Simulation summary

Task: estimate the r2SCAN+rVV10 result for the (01-12) surface of CsTl3Sn4S6 (space group R3) (remark: perhaps lowered by a distortion).
Answer: surface energy 0.29 J m⁻²

Q: What does r2SCAN meta-GGA give for a (105)-oriented surface of Al₂OsRe₂ (space group I4/mmm, no. 139)?
A: The surface energy is 2.69 J m⁻².

As measured, MgNb2O6 (Pbcn) has a density of 5.04 g/cm³ (columbite).
Task: estimate the r2SCAN meta-GGA result for magnesium metaniobate (space group Pbcn, no. 60).
Answer: density ρ 4.98 g/cc, decomposition energy ΔE_d (compound minus competing phases) -57 meV per atom and cohesive energy per atom 6.51 eV/atom

Q: What does r2SCAN meta-GGA give for Ca₄NdO₅ (space group I4/m, no. 87)?
A: The formation energy is -3.11 eV/atom.

Task: estimate the Meep, on r2SCAN result for Ru2ZrSn (space group Fm-3m).
Answer: 365 nm extinction ratio as a wire-grid polarizer 47.2 dB and wire-grid polarizer transmittance at 365 nm 60 %

Q: What does isotropic Eliashberg theory in r2SCAN give for NO₅Sc₆ (space group C2/m, no. 12) (spin-orbit: if heavy)?
A: The T_c (iso. Eliashberg, r2SCAN, incl. any SOC correction) is 3.2 K.

Q: What does r2SCAN meta-GGA give for BaGeF6 (space group R-3m)?
A: The magnetization M is 0.00 Bohr magnetons per atom.

Q: What does r2SCAN with the coupling to phonons give for N₅Y₆ (space group C2/m, no. 12)?
A: The Sommerfeld coefficient γ (r2SCAN, SOC-corrected where applicable) is 5.90 mJ/(mol K²).

Q: What does r2SCAN meta-GGA give for CoHf₂MgNi₂Sb₃ (space group P3m1, no. 156)?
A: The mean atomic volume is 18.4 A^3/atom.

Task: estimate the r2SCAN, at 300 K with vibrations result for Cu3Ag (space group P4/nmm).
Answer: r2SCAN volume at 300 K including vibrational effects 13.15 A^3/atom

As measured, ZnRh2O4 (Fd-3m) has a band gap of 2.2 eV (spinel, approximate value).
Task: estimate the HSE06 hybrid DFT result for spinel zinc rhodate.
Answer: calculated energy band gap 2.90 eV

Q: What does Boltzmann equation in r2SCAN+U give for cesium manganate(VI) (space group Pnma, no. 62) (temperature: 300)?
A: The mean fractional linewidth ⟨Γ/ω⟩ at T = 300 K from the r2SCAN+U phonon Boltzmann equation is 35.44 %.

Task: estimate the r2SCAN+rVV10 result for PbLa2S4 (space group I-42d).
Answer: density ρ 6.04 g/cc, decomposition energy ΔE_d (compound minus competing phases) 4 meV per atom and cohesive energy per atom 5.41 eV/atom

Q: What does DFT (PBEsol) give for Os₄ScZr₃ (space group Im3̄m, no. 229)?
A: The magnetization M is 0.00 Bohr magnetons per atom.

Q: What does r2SCAN meta-GGA give for a (110)-oriented surface of ordered ZnSnAs₀.₅P₁.₅ (space group C2, no. 5) (remark: may be polar)?
A: The surface energy is 0.89 J m⁻².

Task: estimate the r2SCAN+rVV10 result for SrAs2 (space group P21/c).
Answer: modulus of rigidity 22 GPa and Young's modulus E 56 GPa